formula	system	method	remark	enthalpy relative to the P63/mmc structure [meV/atom]
wurtzite GaP	P = 1.5 GPa	r2SCAN+rVV10	-	-527.1
zinc-blende HfN	P = 5 GPa	r2SCAN meta-GGA	doubtful: it includes the strain energy of another functional's geometry	335.6